Task: estimate the DFT (LDA) result for the V(Tl)⁰ defect in AlAsPTl (P3m1, trigonal) (cell size N_atoms = 36) (remark: doubtful).
Answer: net spin moment of the cell 0.000 μB and largest spin moment on one atom 0.000 μB

Q: What does DFT-PBEsol give for Sb substituting for Se (site 2 of 2) in Mg2MnSe3 (C2/m) (1 in 18) (remark: doubtful)?
A: The net spin moment of the cell is 0.001 μB and the largest spin moment on one atom is 4.201 μB.